Relaxed structures from a DFT study of these cases:
- a 2-atom Bi cluster on hydroxylated α-Al2O3(0001), with 15.3 bridging OH per nm²
- a single Bi adatom on hydroxylated α-Al2O3(0001), with 15.3 bridging OH per nm²
- a 3-atom Bi cluster on hydroxylated α-Al2O3(0001), with 15.3 bridging OH per nm²
- a 4-atom Bi cluster on hydroxylated α-Al2O3(0001), with 15.3 bridging OH per nm²
- a 5-atom Bi cluster on hydroxylated α-Al2O3(0001), with 15.3 bridging OH per nm²
- a 6-atom Bi cluster on hydroxylated α-Al2O3(0001), with 15.3 bridging OH per nm²

They can include metastable forms and reference structures, such as a clean host or a free molecule. Learned potentials proposed many of the starting structures, and made any amorphous part.

A slab (Al49Bi6H21O84), relaxed in PBEsol with the first 35 atoms held:
160
Lattice="12.5758 0 0 -6.2879 10.891 0 0 0 26" pbc="T T F"
Al 0.001 0 2
Al 8.085 1.556 2
Al 3.594 3.112 2
Al -0.897 4.668 2
Al 7.187 6.224 2
Al 2.696 7.78 2
Al -1.796 9.336 2
O 11.002 0.59 2.137
O 1.299 1.069 2.137
O 3.871 1.453 2.137
O 6.511 2.146 2.137
O 9.383 2.625 2.137
O -0.621 3.009 2.137
O 2.019 3.702 2.137
O 4.892 4.181 2.137
O 7.464 4.565 2.137
O -2.472 5.258 2.137
O 0.401 5.737 2.137
O 2.972 6.121 2.137
O 5.612 6.814 2.137
O -4.091 7.293 2.137
O -1.519 7.677 2.137
O 1.121 8.369 2.137
O 3.994 8.848 2.137
O 6.565 9.233 2.137
O -3.37 9.925 2.137
O -0.498 10.404 2.137
O 2.074 10.788 2.137
Al 5.39 1.038 3.002
Al 0.899 2.594 3.002
Al 8.984 4.149 3.002
Al 4.492 5.705 3.002
Al 0.001 7.261 3.002
Al -4.49 8.817 3.002
Al 3.594 10.373 3.002
Al 2.694 0.521 3.292
Al 10.781 2.075 3.293
Al 6.289 3.63 3.292
Al 1.797 5.187 3.293
Al -2.694 6.741 3.292
Al 5.39 8.299 3.293
Al 0.9 9.854 3.292
O 4.273 0.069 4.289
O 6.789 0.556 4.286
O 9.604 0.93 4.288
O -0.218 1.625 4.289
O 2.296 2.115 4.287
O 5.11 2.489 4.287
O 7.869 3.176 4.29
O 10.38 3.67 4.288
O 0.617 4.048 4.288
O 3.376 4.735 4.29
O 5.889 5.223 4.287
O 8.701 5.6 4.288
O -1.118 6.294 4.292
O 1.396 6.781 4.289
O 4.21 7.155 4.289
O 6.968 7.845 4.29
O -3.096 8.337 4.29
O -0.282 8.712 4.29
O 2.479 9.401 4.291
O 4.994 9.89 4.29
O -4.773 10.267 4.289
Al 0.002 0.003 5.168
Al 8.091 1.55 5.164
Al 3.594 3.111 5.166
Al -0.897 4.668 5.167
Al 7.185 6.221 5.16
Al 2.696 7.777 5.167
Al -1.797 9.338 5.157
Al 5.391 1.04 5.618
Al 0.895 2.6 5.625
Al 8.982 4.143 5.622
Al 4.484 5.703 5.624
Al -0.006 7.264 5.626
Al -4.495 8.818 5.621
Al 3.599 10.368 5.627
O 8.366 0.117 6.481
O 11.197 0.469 6.488
O 1.11 0.967 6.478
O 3.874 1.687 6.473
O 6.702 2.023 6.485
O 9.205 2.514 6.484
O -0.623 3.241 6.482
O 2.204 3.597 6.487
O 4.708 4.074 6.485
O 7.458 4.775 6.478
O -2.294 5.149 6.485
O 0.207 5.638 6.488
O 2.967 6.346 6.482
O 5.793 6.691 6.49
O 8.286 7.183 6.487
O -1.536 7.909 6.487
O 1.303 8.257 6.489
O 3.811 8.738 6.489
O 6.569 9.44 6.489
O -3.19 9.828 6.487
O -0.678 10.298 6.476
Al 2.698 0.559 7.403
Al 10.796 2.067 7.408
Al 6.289 3.604 7.407
Al 1.791 5.19 7.414
Al -2.71 6.745 7.401
Al 5.395 8.287 7.423
Al 0.905 9.849 7.411
Al 8.075 1.566 7.749
Al 7.144 6.191 7.74
Al -1.808 9.375 7.729
Al 3.576 3.15 7.758
Al -0.933 4.705 7.756
Al 2.675 7.799 7.754
Al -6.282 10.89 7.758
O 4.095 0.015 8.642
O 6.939 0.433 8.643
O 9.62 1.077 8.597
O -0.401 1.543 8.648
O 2.424 2.031 8.613
O 5.117 2.62 8.591
O -2.047 3.549 8.648
O 0.61 4.218 8.604
O 6.027 5.064 8.646
O 8.707 5.76 8.588
O -1.353 6.248 8.65
O 1.539 6.67 8.646
O 4.217 7.304 8.607
O -3.045 8.299 8.618
O -0.29 8.858 8.596
O 5.163 9.759 8.643
H 4.857 0.645 8.66
H 0.374 2.157 8.659
O 7.675 3.092 8.659
H 8.446 3.709 8.665
O 3.173 4.674 8.663
H 3.928 5.311 8.678
H -0.596 6.881 8.681
O 6.749 7.694 8.69
H 7.613 8.152 8.722
O 2.277 9.328 8.661
H 3.039 9.958 8.669
O -4.724 10.539 8.661
H -4.293 9.667 8.784
H 2.741 1.641 9.445
H -1.591 3.233 9.447
H 6.478 4.751 9.449
H 7.374 0.11 9.45
H 9.782 1.375 9.503
H 5.284 2.908 9.499
H 0.783 4.508 9.51
H 8.912 5.979 9.511
H 1.979 6.356 9.454
H 4.386 7.609 9.512
H -2.734 8.045 9.513
H -0.149 9.14 9.512
H 5.543 9.512 9.51
Bi 0.878 0.096 11.629
Bi -2.552 9.945 11.801
Bi 6.107 8.224 12.146
Bi -3.63 7.161 12.281
Bi 6.662 10.044 14.476
Bi -3.078 8.966 14.605

A slab (Al49Bi6H21O84), relaxed in rev-vdW-DF2 with the first 35 atoms held:
160
Lattice="12.5758 0 0 -6.2879 10.891 0 0 0 26" pbc="T T F"
Al 0.001 0 2
Al 8.085 1.556 2
Al 3.594 3.112 2
Al -0.897 4.668 2
Al 7.187 6.224 2
Al 2.696 7.78 2
Al -1.796 9.336 2
O 11.002 0.59 2.137
O 1.299 1.069 2.137
O 3.871 1.453 2.137
O 6.511 2.146 2.137
O 9.383 2.625 2.137
O -0.621 3.009 2.137
O 2.019 3.702 2.137
O 4.892 4.181 2.137
O 7.464 4.565 2.137
O -2.472 5.258 2.137
O 0.401 5.737 2.137
O 2.972 6.121 2.137
O 5.612 6.814 2.137
O -4.091 7.293 2.137
O -1.519 7.677 2.137
O 1.121 8.369 2.137
O 3.994 8.848 2.137
O 6.565 9.233 2.137
O -3.37 9.925 2.137
O -0.498 10.404 2.137
O 2.074 10.788 2.137
Al 5.39 1.038 3.002
Al 0.899 2.594 3.002
Al 8.984 4.149 3.002
Al 4.492 5.705 3.002
Al 0.001 7.261 3.002
Al -4.49 8.817 3.002
Al 3.594 10.373 3.002
Al 2.694 0.521 3.3
Al 10.781 2.075 3.3
Al 6.289 3.63 3.3
Al 1.797 5.187 3.301
Al -2.694 6.742 3.3
Al 5.39 8.299 3.301
Al 0.9 9.854 3.3
O 4.273 0.068 4.299
O 6.79 0.556 4.296
O 9.602 0.932 4.298
O -0.218 1.625 4.298
O 2.298 2.115 4.296
O 5.11 2.49 4.297
O 7.868 3.175 4.301
O 10.382 3.669 4.297
O 0.616 4.049 4.298
O 3.376 4.734 4.3
O 5.89 5.223 4.296
O 8.7 5.601 4.299
O -1.119 6.292 4.302
O 1.397 6.781 4.299
O 4.21 7.156 4.299
O 6.968 7.845 4.299
O -3.094 8.336 4.3
O -0.284 8.713 4.299
O 2.478 9.4 4.301
O 4.995 9.89 4.299
O -4.774 10.268 4.299
Al 0.001 0.003 5.182
Al 8.091 1.55 5.179
Al 3.595 3.111 5.181
Al -0.898 4.668 5.182
Al 7.185 6.221 5.174
Al 2.696 7.777 5.181
Al -1.797 9.338 5.171
Al 5.391 1.04 5.635
Al 0.895 2.601 5.641
Al 8.982 4.143 5.639
Al 4.484 5.704 5.641
Al -0.005 7.264 5.642
Al -4.495 8.818 5.637
Al 3.598 10.369 5.643
O 8.365 0.115 6.503
O 11.195 0.472 6.506
O 1.113 0.967 6.497
O 3.874 1.685 6.495
O 6.7 2.026 6.506
O 9.206 2.514 6.506
O -0.624 3.238 6.504
O 2.203 3.599 6.507
O 4.71 4.075 6.507
O 7.457 4.774 6.499
O -2.294 5.149 6.504
O 0.209 5.638 6.509
O 2.966 6.343 6.504
O 5.792 6.694 6.509
O 8.289 7.184 6.507
O -1.535 7.906 6.507
O 1.302 8.259 6.508
O 3.812 8.739 6.508
O 6.569 9.44 6.511
O -3.192 9.828 6.508
O -0.676 10.298 6.497
Al 2.699 0.557 7.431
Al 10.796 2.067 7.436
Al 6.29 3.606 7.436
Al 1.792 5.19 7.442
Al -2.708 6.744 7.425
Al 5.394 8.288 7.447
Al 0.906 9.849 7.439
Al 0.005 0.001 7.781
Al 8.075 1.566 7.776
Al 3.577 3.15 7.784
Al -0.931 4.702 7.782
Al 7.146 6.195 7.766
Al 2.675 7.799 7.779
Al -1.806 9.373 7.754
O 9.62 1.078 8.628
O 2.423 2.035 8.642
O 5.115 2.625 8.624
O 0.611 4.216 8.634
O 8.707 5.761 8.614
O 4.216 7.307 8.635
O -0.289 8.861 8.626
O 4.096 0.011 8.67
O 6.932 0.439 8.669
H 4.857 0.636 8.696
O -0.402 1.542 8.677
H 0.368 2.156 8.7
O 7.675 3.09 8.69
O 10.522 3.555 8.675
H 8.442 3.706 8.71
O 3.174 4.671 8.694
O 6.021 5.075 8.672
H 3.927 5.305 8.722
O -1.348 6.243 8.681
O 1.532 6.676 8.671
H -0.591 6.87 8.72
O 6.747 7.696 8.719
O -3.034 8.294 8.65
O 2.279 9.325 8.692
O 5.156 9.766 8.665
H 3.039 9.951 8.714
O -4.731 10.543 8.69
H 7.601 8.162 8.769
H -4.307 9.674 8.829
H 7.323 0.147 9.508
H 9.782 1.347 9.543
H 2.72 1.675 9.493
H 5.281 2.886 9.541
H -1.644 3.268 9.506
H 0.783 4.475 9.55
H 6.427 4.792 9.508
H 8.911 5.954 9.542
H 1.926 6.393 9.511
H 4.376 7.589 9.549
H -2.724 8.044 9.544
H -0.141 9.116 9.548
H 5.505 9.535 9.546
Bi 0.855 0.149 11.709
Bi -2.537 9.991 11.869
Bi 6.082 8.238 12.199
Bi -3.62 7.169 12.328
Bi 6.639 10.056 14.573
Bi -3.065 8.974 14.694
